DFT results

formula & system & theory & remark & result \\
\hline
dissociative (e,2e) reaction of gas-phase WF2Cl3 leading to neutral WF2Cl2 and the Cl⁺ ion & - & r²SCAN-D4//ωB97X-D3(BJ) & not checked against measurements & thermochemical threshold energy at 0 K 16.63 eV \\
gaseous FeCpCl(CO)2 & name: dicarbonylchloro(cyclopentadienyl)iron & ωB97M-V without VV10//ωB97X-D3(BJ) & - & dipole moment 5.27 D \\
the gas-phase dissociative ionization e⁻ + Nb(NtBu)(OH) → Nb(NtBu)⁺ + OH + 2 e⁻ & - & ωB97M-V//ωB97X-D3(BJ) & not checked against measurements; a ground state's spin is unsure & thermochemical threshold energy at 0 K 11.14 eV \\
wurtzite Ga0.75Sc0.25N with Lu on 2.08% of the cation sites & stress-free, one quasi-random Ga35Sc12LuN48 cell & HSE06 hybrid DFT & this method missed its lab check & calculated band gap (counting any defect levels) 3.60 eV \\